{"compound": "SrBaHfSnO6", "space_group": "P4/mmm, No. 123", "system": "2:2 superlattice", "method": "GGA-PBE", "calculated band gap E_g [eV]": 2.30}